DFT results

| Crystal | Symmetry | System | Theory | Remark | Total magnetic moment per cell [Bohr magnetons] | Largest single-site spin moment (m_max) [Bohr magnetons] |
|---|---|---|---|---|---|---|
| tetragonal ordered Ag3Ta0.5Nb0.5Te4 | P-4m2, no. 115 | Ni-on-Ag substitution (NiAg) (site 1 of 3), 1 of 12 replaced | GGA-PBEsol | doubtful | 0.238 | 0.119 |
| trigonal BaCa2P2 | P-3m1, no. 164 | neutral missing Ba atom (VBa), 45-atom simulation cell | PBEsol+D3(BJ) | - | 1.965 | 0.178 |
| monoclinic ordered In0.875Al0.125P0.875As0.125 | Pm, no. 6 | neutral missing In atom (VIn) (site 4 of 7), 32-atom simulation cell | r²SCAN | doubtful: the moment doesn't fit the electron count, so bands are partly filled on this k-mesh | 1.554 | 0.350 |
| trigonal RbAgSiF6 | P312, no. 149 | neutral O interstitial defect (O(i)), 27-atom simulation cell | GGA-PBEsol | - | 2 | 0.892 |
| monoclinic La3SbO3 | C2/m, no. 12 | Ge-on-Sb substitution (GeSb), with 25% germanium | DFT-LDA | doubtful | 0.001 | 0.000 |
| rhombohedral ordered Hg0.75Zn0.25Te | R3m, no. 160 | vanadium-on-Zn substitution, 1 of 4 replaced | DFT-LDA | - | 2.926 | 3.028 |
| ScCu2InO4 | C2/m | Sr substituting for Sc, 1 in 4 | r²SCAN | - | 1 | 0.160 |
| hexagonal Ru2IrCo | P-6m2, no. 187 | Pt-on-Co substitution (PtCo), with 12.5% platinum | r²SCAN | doubtful | 12.24 | 1.768 |